## C₂₄H₂₈N₂O₆ [P1̄, triclinic]
r²SCAN+rVV10 results
elastic constant (C11): 15.9 GPa
elastic constant (C12): 6.8 GPa
elastic constant (C13): 8.6 GPa
elastic constant (C22): 37.7 GPa
elastic constant (C23): 11.4 GPa
elastic constant (C33): 23.5 GPa

## Sc₈C₂O [C2/m, monoclinic]
r2SCAN results
elastic constant (C46): -18.3 GPa

## CaMg₈Ir₄ [I4/mmm, tetragonal]
r2SCAN results
elastic constant (C11): 174 GPa
elastic constant (C12): 35.2 GPa
elastic constant (C13): 61.4 GPa
elastic constant (C33): 177 GPa
elastic constant (C44): 30.3 GPa
elastic constant (C66): 29.9 GPa

## Gd₃MnB₇ [Cmcm, orthorhombic]
r2SCAN results
elastic constant (C11): 293 GPa
elastic constant (C12): 87.5 GPa
elastic constant (C13): 76.0 GPa
elastic constant (C22): 292 GPa
elastic constant (C23): 72.2 GPa
elastic constant (C33): 330 GPa

## LiIr [P-6m2]
r2SCAN results
elastic constant (C11): 413 GPa
elastic constant (C12): 203 GPa
elastic constant (C13): 26.0 GPa
elastic constant (C33): 221 GPa
elastic constant (C44): 25.7 GPa

## Cu₃Cr₂O₈ [P1̄, triclinic]
r²SCAN+U results
elastic constant (C45): -7.5 GPa
elastic constant (C46): -0.5 GPa
elastic constant (C56): -3.9 GPa

## InP₂S₆ [R3, rhombohedral]
r²SCAN+rVV10 results
elastic constant (C11): 66.3 GPa
elastic constant (C12): 27.7 GPa
elastic constant (C13): 4.7 GPa
elastic constant (C33): 29.8 GPa
elastic constant (C44): 6.4 GPa
elastic constant (C14): -0.6 GPa

## Sr₇Mn₄O₁₅ [P2₁/c, monoclinic]
r²SCAN+U results
elastic constant (C46): 2.2 GPa

## La₆BiAs₂Se₃ [C2/m, monoclinic]
r²SCAN+rVV10 results
elastic constant (C11): 156 GPa
elastic constant (C12): 23.0 GPa
elastic constant (C13): 27.0 GPa
elastic constant (C22): 120 GPa
elastic constant (C23): 66.7 GPa
elastic constant (C33): 112 GPa

## Sr₃AlN₃ [P2₁/c, monoclinic]
r2SCAN results
elastic constant (C44): 54.4 GPa
elastic constant (C55): 52.6 GPa
elastic constant (C66): 27.1 GPa
elastic constant (C15): 11.4 GPa
elastic constant (C25): 3.7 GPa
elastic constant (C35): 1.7 GPa

## Mg7Si2O8(OH)6 [P63]
r2SCAN results
elastic constant (C11): 190 GPa
elastic constant (C12): 58.3 GPa
elastic constant (C13): 53.3 GPa
elastic constant (C33): 242 GPa
elastic constant (C44): 68.5 GPa

## V₃O₂F₆ [P1̄, triclinic]
r²SCAN+U results
elastic constant (C24): 3.5 GPa
elastic constant (C25): 0.2 GPa
elastic constant (C26): -3.6 GPa
elastic constant (C34): 10.8 GPa
elastic constant (C35): 4.5 GPa
elastic constant (C36): -3.9 GPa

## BaNi₂Sn₂O₇ [I4/mmm, tetragonal]
r²SCAN+U results
elastic constant (C11): 320 GPa
elastic constant (C12): 96.4 GPa
elastic constant (C13): 97.3 GPa
elastic constant (C33): 274 GPa
elastic constant (C44): 85.9 GPa
elastic constant (C66): 88.8 GPa

## LaCuW2O8 [P-1]
r2SCAN results
elastic constant (C45): -14.0 GPa
elastic constant (C46): -4.9 GPa
elastic constant (C56): 4.3 GPa

## ErIr2Si2 [I4/mmm]
r2SCAN results
elastic constant (C11): 339 GPa
elastic constant (C12): 152 GPa
elastic constant (C13): 110 GPa
elastic constant (C33): 333 GPa
elastic constant (C44): 106 GPa
elastic constant (C66): 157 GPa

## SrZnSi₂ [Cmcm, orthorhombic]
r2SCAN results
elastic constant (C11): 85.8 GPa
elastic constant (C12): 31.5 GPa
elastic constant (C13): 44.6 GPa
elastic constant (C22): 154 GPa
elastic constant (C23): 46.4 GPa
elastic constant (C33): 113 GPa

## Cu₂CoMn₃(PO₄)₆ [P1, triclinic]
r²SCAN+U results
elastic constant (C24): -13.9 GPa
elastic constant (C25): -1.8 GPa
elastic constant (C26): 26.9 GPa
elastic constant (C34): -14.2 GPa
elastic constant (C35): 18.8 GPa
elastic constant (C36): 6.1 GPa

## AgNb₂Se₄S₂ [C2/m, monoclinic]
r²SCAN+rVV10 results
elastic constant (C46): -2.5 GPa

## CoRh₂Ge₄ [C2/m, monoclinic]
r2SCAN results
elastic constant (C11): 201 GPa
elastic constant (C12): 100 GPa
elastic constant (C13): 65.8 GPa
elastic constant (C22): 153 GPa
elastic constant (C23): 111 GPa
elastic constant (C33): 239 GPa

## sulvanite-type Cu₃TaTe₄
r²SCAN+rVV10 results
elastic constant (C11): 69.8 GPa
elastic constant (C12): 22.2 GPa
elastic constant (C44): 25.8 GPa

## Zr(C₂O₄)(OH)₂ [C2/c, monoclinic]
r2SCAN results
elastic constant (C44): 21.4 GPa
elastic constant (C55): 61.3 GPa
elastic constant (C66): 31.5 GPa
elastic constant (C15): 57.0 GPa
elastic constant (C25): 15.9 GPa
elastic constant (C35): 3.2 GPa

## TaW2Cr [F-43m]
r2SCAN results
elastic constant (C11): 470 GPa
elastic constant (C12): 176 GPa
elastic constant (C44): 93.6 GPa

## TbMnGe [Pnma, orthorhombic]
r2SCAN results
elastic constant (C44): 74.2 GPa
elastic constant (C55): 54.9 GPa
elastic constant (C66): 73.3 GPa

## Mg₁₄NiAlO₁₆ [Pmmm, orthorhombic]
r²SCAN+U results
elastic constant (C11): 318 GPa
elastic constant (C12): 104 GPa
elastic constant (C13): 97.2 GPa
elastic constant (C22): 315 GPa
elastic constant (C23): 100 GPa
elastic constant (C33): 281 GPa